formula  symmetry  case  theory  surface energy [J/m²]
FeB-type ZrGe  -  (210) face  DFT (r2SCAN)  1.21
TiTeS  No. 156  (0001) face  r2SCAN+rVV10  0.18
Zr8C3O2  No. 12  (20-1) face  DFT (r2SCAN)  1.89
V2Ti3Ge3  No. 193  (11-22) face  DFT (r2SCAN)  2.04
Pd2LuSi  No. 62  (211) face  DFT (r2SCAN)  1.53
AlPd5Sb  No. 62  (101) face  DFT (r2SCAN)  1.38
Zn2Ca2Si3  No. 63  (110) face  DFT (r2SCAN)  0.85
BeZn2MgO4  No. 31  (230) face  DFT (r2SCAN)  1.29